## α-cristobalite SiO2(101) with 4.9 single silanols per nm², reaction O-H* + SiMe4 → O-SiMe3* + CH4 (first ligand exchange), 1.63 nm² cell
transition-state theory on RPBE//r2SCAN+rVV10 results
remark: r2SCAN+rVV10 missed its lab check on barriers
log10(r/s⁻¹) per free site from the gas at 1 Torr and 100 °C: -30.5
log10(r/s⁻¹) per free site from the gas at 1 Torr and 200 °C: -23.9
log10(r/s⁻¹) per free site from the gas at 1 Torr and 300 °C: -19.5
log10(r/s⁻¹) per free site from the gas at 1 Torr and 400 °C: -16.5